Simulation summary

Crystal & Space group & Case & Functional & Remark & Defect formation energy [eV] \\
\hline
NbNiSn & F-43m & neutral Nb interstitial, 24-atom cell, from the pure elements & MS1 & doubtful: it includes the strain energy of another functional's geometry & 1.61 \\
HfRh2Ag & P4/mmm & neutral Hf-on-Ag antisite, 32-atom cell, from the pure elements & SG4 & doubtful: it includes the strain energy of another functional's geometry & -2.12 \\
Nb-Ni-Au compound Nb6NiAu & Pm-3 & neutral Nb monovacancy (V_{Nb}), 32-atom supercell, elemental reference states & HSE06 hybrid DFT & doubtful: it includes the strain energy of another functional's geometry & 2.18 \\
Y3Au2Al & P4/mmm & neutral Al vacancy, 24-atom cell, from the pure elements & r2SCAN+SOC & doubtful: it includes the strain energy of another functional's geometry & 1.40 \\